DFT results

| formula | space group | system | theory | remark | emission width at 300 K (electron capture at charge 0) [eV] |
|---|---|---|---|---|---|
| trigonal In2O9Sc4 | P-3c1 | magnesium substitutional on indium | r²SCAN with HSE06 band edges | further charges may be stable | 0.68 |